[r2SCAN] O at an interstitial site in amorphous In-Zn oxide (In:Zn = 2:1 at. ratio), charge -1, with O bonded to Zn at 1.89 Å, Zn at 1.98 Å, In at 2.28 Å, In at 2.36 Å (remark: a learned potential made the glass): q_Bader of that O = -1.13 e